{"formula": "RbTlTe", "sg": "Pnma, no. 62", "case": "(010) surface, slab thickness = 7.7 Å", "xc": "PBEsol", "surface energy [J/m2]": 0.21}